- Cd4STe3 (P3m1): HSE calculated band gap 1.1 eV
- PdPtCaGe$_2$ (I$\bar{4}$m2, no. 119): r²SCAN calculated band gap 0.0 eV
- MoZr$_3$Se$_6$ (R$\bar{3}$, no. 148): HSE calculated band gap 0.0 eV
- CuRuW (I4mm, no. 107), -1% biaxial strain in the (110) plane: r2SCAN+rVV10 calculated band gap 0.0 eV